We ran r2SCAN-D4//ωB97X-D3(BJ) on an intermediate of the gas-phase ligand exchange YCl3 + AlH3 → YHCl2 + AlH2Cl (singlet, with both the old and the new bonds) (remark: not checked against measurements) and found that its H(298 K) − ΣH(free reactants, 298 K) is -152.6 kJ mol⁻¹.
When gaseous PdS (name: palladium monosulfide) is calculated with binary-encounter-Bethe (BEB) theory on Hartree-Fock orbitals with an ωB97M-V threshold (remark: not checked against measurements; Hartree-Fock's electronic state may differ from DFT's), the total ionisation cross section σ_ion for 10 eV electrons is 0.321 Å², the total ionisation cross section σ_ion for 12 eV electrons is 1.11 Å², the total ionisation cross section σ_ion for 15 eV electrons is 2.46 Å², the total ionisation cross section σ_ion for 20 eV electrons is 4.54 Å², the total ionisation cross section σ_ion for 30 eV electrons is 7.09 Å² and the total ionisation cross section σ_ion for 50 eV electrons is 8.93 Å².
When MoO2Cl2 adsorbed on a full inhibitor layer of trimethoxy(propyl)silane (bound by Si(nPr)(OMe)3 + H* → SiC5H13O2* + CH4O; 2.3 per nm²) on hydroxylated m-ZrO2(-111) surface (4.5 bridging OH/nm²) (cell footprint 1.33 nm²) is calculated with rev-vdW-DF2//r2SCAN+rVV10 (remark: not checked against measurements; includes a rearrangement of the surface), the energy change on adsorption of the intact molecule (negative if bound) is -0.19 eV.
We ran r²SCAN on a vacancy of O in ZrSiO4 in I41/amd (in its lowest form at each charge) (remark: the supercell may bias an open shell's anisotropy; not checked against measurements) and found that its lowest eigenvalue of the elastic dipole tensor in charge state -1, with the Fermi level at the VBM (positive for lattice expansion) is -5.1 eV, its median eigenvalue of P_ij for q = -1 and E_F = E_v (positive = lattice expansion) is 1.0 eV and its highest principal component of the elastic dipole tensor, P_max (charge state -1, Fermi level at the valence band maximum, positive for expansion of the host) is 3.4 eV.
When the etch step (*O)3Si(OH) + HF(g) + HF(g) → (*O)2SiF(OH) + *OH + HF(g) (HF breaking the Si-O back bond, with a second HF as the proton's relay) on amorphous SiO2 surface with 1.4 free OH/nm² (surface Si with pre-reaction bonds to O of 1.62, 1.63, 1.65 and 1.66 Å, of which the 1.66 Å one breaks, lateral cell area 1.45 nm²) is calculated with r2SCAN+rVV10 (remark: one patch of a glass that a learned potential made; one site of one small amorphous model; the surface is metastable, as it has a lower form; charges from the smooth valence density), the QTAIM charge of the reacting Si atom in the transition state is 3.24 e and the QTAIM charge of the reacting O atom in the transition state is -1.56 e.
We ran HSE06 on an O vacancy with added NH near the interface of amorphous SiO2 on amorphous InGaZnO4 (model 2) (0.4 Å into the amorphous SiO2 from interface 1) (remark: one site in one model; shallow levels aren't counted) and found that its thermodynamically stable charge state for all Fermi levels in the gap of amorphous InGaZnO4 is 0.00 e.
We ran B2GP-PLYP-D3(BJ)//ωB97X-D3(BJ) on the gas-phase electron–RhCl3 collision process yielding the RhCl2⁺ fragment ion, a neutral Cl atom and 2 free electrons (remark: not checked against measurements; a ground state's spin is unsure) and found that its reaction threshold energy from thermochemistry at 0 K is 12.15 eV.
When Mo(OH)Cl4* → MoOCl4* + H* on the Si-terminated Mo3Si(110) surface is calculated with harmonic transition-state theory on RPBE//rev-vdW-DF2, the log10 of the forward rate coefficient in s⁻¹ at 200 °C is 1.7, the log10 of the forward rate coefficient in s⁻¹ at 300 °C is 3.7, the log10 of the forward rate coefficient in s⁻¹ at 400 °C is 5.0 and the log10 k_b (s⁻¹ per site, unit coverages) at 300 °C is 5.5.
When polar orthorhombic (Pca21) ZrO2 with Dy on 6.25% of the cation sites and compensating vacancies on 1.56% of the O sites (stress-free, one quasi-random Zr30Dy2O63 cell) is calculated with LDA, the mean static dielectric constant at fixed strain is 25.1, the static dielectric constant along the long a axis at fixed strain is 21.1, the clamped static relative permittivity along b is 26.4 and the static dielectric constant along the polar c axis at fixed strain is 27.7.
When the reaction O-H* + Si3H8 → O-SiH(SiH3)2* + H2 on a-Al2O3 with a surface OH coverage of 7.2 per nm² (10 Pa gas pressure, 1.11 nm² cell) is calculated with transition-state theory on r2SCAN+rVV10 (remark: this method missed its lab check on sticking probabilities; a higher saddle may lie on the way; one patch of a glass that a learned potential made; other bonds change too; the slab has a lower form), the log10 of the reverse rate constant in s⁻¹ at 250 °C is 1.8 and the log10 of the reaction probability per impingement at T = 250 °C is -6.9.
When the gas-phase reaction MnCp(CO)2(OH2) → MnCp(CO)(OH2) + CO is calculated with ωB97M(2)//PBE0-D3(BJ) (remark: this method missed its lab check; far from the other functionals; a ground state's spin is unsure), the DH_298 (bond dissociation enthalpy) is 334.9 kJ mol⁻¹.
When an O atom (bonded to 1 Ga and 2 Zn at 1.82 to 1.88 Å) in a-InGaZnO4 (low density, 5.24 g/cc) (quenched structure 1, no defects) is calculated with r²SCAN (remark: such values missed their lab check; a learned potential made the glass), the ¹⁷O NMR quadrupolar coupling parameter C_Q is 4.76 MHz and the EFG asymmetry parameter η is 0.14.